Calculated properties

With DFT-LDA, we obtain for a neutral Mg antisite on the Au site (MgAu) in MgScAu₂ (Fm3̄m) (pure-element reservoirs, 64-atom supercell) (remark: doubtful: it includes the strain energy of another functional's geometry) a formation energy of 1.0 eV.
With SevenNet-0 (machine-learned potential), we obtain for a neutral Sc monovacancy (VSc) (site 1 of 3) in Sc₃ZrO₆ (P2₁/m) (pure-element reservoirs, 40-atom supercell) a formation energy of 1.9 eV.
With MS2, we obtain for a neutral As antisite on the Ga site (AsGa) (site 4 of 4) in ordered Ga₀.₈Al₀.₂As (Cm) (pure-element reservoirs, 30-atom supercell) (remark: doubtful: it includes the strain energy of another functional's geometry) a formation energy of 2.3 eV.
With PET-OMat-S (machine-learned potential), we obtain for a neutral B interstitial in Au2Ag3 (C2/m) (30-atom cell, Ag-rich) a formation energy of 1.8 eV.
With HSE06 hybrid DFT, we obtain for neutral O at an interstitial site (Oᵢ) in FrCu₃S₂ (P3̄m1) (pure-element reservoirs, 36-atom supercell) (remark: doubtful: it includes the strain energy of another functional's geometry) a formation energy of 1.0 eV.
With PET-OMat-S+D3(BJ) (machine-learned potential), we obtain for a neutral Se monovacancy (VSe) (site 4 of 5) in MgZn₆Se₅Te₂ (R3m) (pure-element reservoirs, 42-atom supercell) a formation energy of 3.5 eV.
With PET-OMat-S (machine-learned potential), we obtain for a neutral Al antisite on the Ti site (AlTi) (6-fold site) in Ti₃Ta₂Al₂C₃ (R3̄m) (pure-element reservoirs, 40-atom supercell) a formation energy of 3.0 eV.
With r2SCAN+SOC, we obtain for a neutral Y antisite on the Rh site (YRh) (site 2 of 3) in Y₄Rh₃Bi₈ (P4̄m2) (pure-element reservoirs, 30-atom supercell) (remark: doubtful: it includes the strain energy of another functional's geometry) a formation energy of 0.5 eV.
With r2SCAN meta-GGA, we obtain for a neutral Cd monovacancy (VCd) (site 4 of 5) in Cd₅Hg₃Se₆Te₂ (P1) (pure-element reservoirs, 32-atom supercell) a formation energy of 3.2 eV.
With HSE06 hybrid DFT, we obtain for a neutral C interstitial in Au8In (C2/m) (27-atom cell, In-rich) (remark: doubtful: it includes the strain energy of another functional's geometry) a formation energy of 5.0 eV.
Calculations on a neutral Se vacancy (site 3 of 3) in Hf2Sn2S5Se3 (Pm) (24-atom cell, from the pure elements) with optB86b-vdW (remark: doubtful: it includes the strain energy of another functional's geometry) yield a formation energy of 3.7 eV.
Calculations on a neutral Si-on-Sn antisite (site 5 of 6) in Sn6GeSi5 (Pm) (24-atom cell, from the pure elements) with optB88-vdW (remark: doubtful: it includes the strain energy of another functional's geometry) yield a formation energy of -0.2 eV.
Calculations on a neutral Se antisite on the Cu site (SeCu) in CuGePSe (R3m) (pure-element reservoirs, 28-atom supercell) with optB88-vdW (remark: doubtful: it includes the strain energy of another functional's geometry) yield a formation energy of 2.4 eV.
With GGA-PBEsol, we obtain for a neutral Zn monovacancy (VZn) in LaPdCuZn (R3m) (pure-element reservoirs, 32-atom supercell) a formation energy of 1.5 eV.
With HSE06 hybrid DFT, we obtain for a neutral N vacancy (site 1 of 8) in Sc2In3Ga3N8 (Cm) (32-atom cell, from the pure elements) (remark: doubtful: it includes the strain energy of another functional's geometry) a formation energy of 2.6 eV.
Calculations on a neutral Sc vacancy in MgSc2Hf (P4/mmm) (48-atom cell, from the pure elements) with r2SCAN+rVV10+SOC (remark: doubtful: it includes the strain energy of another functional's geometry) yield a formation energy of 2.3 eV.
Calculations on neutral interstitial P (Pᵢ) in Ga₃P₂As (Pmn2₁) (pure-element reservoirs, 24-atom supercell) with SevenNet-l3i5 (machine-learned potential) yield a formation energy of 2.5 eV.
With r2SCAN meta-GGA, we obtain for neutral interstitial Mg (Mgᵢ) in Mg₄Co (I4/m) (60-atom host supercell, Co-rich regime) (remark: doubtful: the cells may be in different spin or electronic states, so their differences needn't come from the stated change) a formation energy of 0.2 eV.
Calculations on a neutral B monovacancy (VB) in Sc₂Co₆B (Fm3̄m) (pure-element reservoirs, 36-atom supercell) with GGA-PBEsol yield a formation energy of 2.3 eV.
With HSE06 hybrid DFT, we obtain for a neutral Ba monovacancy (VBa) in Ba₃Bi₄O₁₂ (Im3̄) (pure-element reservoirs, 38-atom supercell) (remark: doubtful: it includes the strain energy of another functional's geometry) a formation energy of 8.2 eV.
Calculations on a neutral P monovacancy (VP) in Ga₄N₃P (R3m) (pure-element reservoirs, 32-atom supercell) with OFR2 (remark: doubtful: it includes the strain energy of another functional's geometry) yield a formation energy of 0.7 eV.
With SOGGA, we obtain for a neutral Sn vacancy (12-fold site) in LaRhSn5 (P4/mmm) (28-atom cell, from the pure elements) (remark: doubtful: it includes the strain energy of another functional's geometry) a formation energy of 1.0 eV.
With BEEF-vdW, we obtain for a neutral Al monovacancy (VAl) in Ga₃AlAsSb₃ (P1) (pure-element reservoirs, 32-atom supercell) (remark: doubtful: it includes the strain energy of another functional's geometry) a formation energy of 1.5 eV.
Calculations on a neutral Sc monovacancy (VSc) (6-fold site) in MgSc₄ZnO₈ (R3m) (pure-element reservoirs, 28-atom supercell) with MACE-MPA-0 (machine-learned potential) yield a formation energy of 12.3 eV.
Calculations on a neutral C vacancy (site 2 of 4) in TaNb6MoC4 (P3m1) (48-atom cell, from the pure elements) with r2SCAN meta-GGA yield a formation energy of 3.3 eV.
With PET-MAD-S 1.6 (machine-learned potential), we obtain for neutral interstitial S (Sᵢ) in AuNbS₃ (Cmcm) (pure-element reservoirs, 30-atom supercell) a formation energy of 1.5 eV.
With OFR2, we obtain for a neutral Sb vacancy (site 1 of 2) in In7PAs4Sb2 (R3m) (42-atom cell, from the pure elements) (remark: doubtful: it includes the strain energy of another functional's geometry) a formation energy of 1.8 eV.
With PET-OMat-S (machine-learned potential), we obtain for a neutral Au monovacancy (VAu) (site 2 of 2) in KAuCl₄ (P2₁/c) (pure-element reservoirs, 24-atom supercell) a formation energy of 2.4 eV.
With HSE06 hybrid DFT, we obtain for a neutral Sb monovacancy (VSb) in CuSnSb₂ (I4̄2d) (pure-element reservoirs, 32-atom supercell) (remark: doubtful: it includes the strain energy of another functional's geometry) a formation energy of 1.7 eV.
Calculations on a neutral Ta monovacancy (VTa) in TaNi₆Zn (P4/mmm) (pure-element reservoirs, 32-atom supercell) with r2SCAN meta-GGA yield a formation energy of 3.8 eV.
Calculations on a neutral Ti antisite on the Na site (TiNa) in Na₂TiF₆ (P3̄1m) (pure-element reservoirs, 27-atom supercell) with rMS-RPBEl (remark: doubtful: it includes the strain energy of another functional's geometry) yield a formation energy of 1.1 eV.
Calculations on a neutral Ba monovacancy (VBa) in BaPtP₂ (P2/m) (pure-element reservoirs, 32-atom supercell) with HSE06 hybrid DFT (remark: doubtful: it includes the strain energy of another functional's geometry) yield a formation energy of 3.5 eV.